First-principles data

Q: What does HSE06 give for Al2InB3P3Sb3 (space group P31m, no. 157)?
A: The formation energy is -0.08 eV/atom.

Task: estimate the optPBE-vdW result for a Sc substitutional on Cd in NaCl-type cadmium monosulfide (1 in 16) (remark: doubtful).
Answer: total magnetic moment per cell 0.524 μB and maximum local spin moment 0.019 μB

Task: estimate the r2SCAN+rVV10 result for the (001) surface of CrIr4 (space group I4/m) (3.8 Å film) (remark: doubtful).
Answer: total magnetic moment per atom 0.20 Bohr magnetons per atom

Q: What does HSE06 give for an Y substitutional on Sc in a sheet of ScInS3 (1 in 4) (remark: doubtful)?
A: The electron affinity (EA) is 4.02 eV.

Q: What does PBEsol give for ScAlGe(010) surface (space group Cmcm, no. 63) (19.6 Å film)?
A: The work function φ is 3.01 eV.

Task: estimate the PBEsol result for a neutral As interstitial in CaMg2PAs (space group P3m1, no. 156) (30-atom cell, from the pure elements).
Answer: defect formation enthalpy ΔH_f 2.87 eV

Q: What does TM give for CaCuP2 (space group Cmcm, no. 63)?
A: The near-Fermi-level density of states (DOS, window half-width ≈ 0.2 eV) is 0.260 states/eV per atom.

Q: What does PBEsol give for AgCuGa2Se4 (space group Amm2)?
A: The formation energy is -0.40 eV/atom.

Task: estimate the r2SCAN+rVV10 result for V2Pt2S3Se5 (space group Cm, no. 8).
Answer: maximum local spin moment 1.185 μB

Task: estimate the PBEsol+D3(BJ) result for the (111) surface of Ca6Sn2O (space group Fm-3m) (5.6 Å film).
Answer: work function φ 3.25 eV

Task: estimate the r²SCAN result for Mo3Se4 (space group R-3, no. 148).
Answer: computed maximum bandgap in the neighbourhood of the Fermi energy 1.251 eV and computed occupied-unoccupied gap 0.047 eV
When Mo3Se4 (R-3) is measured, the band gap is 0 eV (Chevrel phase, a metal, no gap).

Q: What does HSE06 give for a neutral Si antisite on the Sb site in Zr6SiSb2 (space group P31m, no. 157) (27-atom cell, from the pure elements) (remark: doubtful: it includes the strain energy of another functional's geometry)?
A: The defect formation enthalpy ΔH_f is 0.25 eV.